Simulation summary

At the GGA-PBEsol level, Sm₇Hg₆Si₂ [P2/m] shows a PBEsol band gap excluding f states (at the Hubbard-I valence) of 0.0 eV.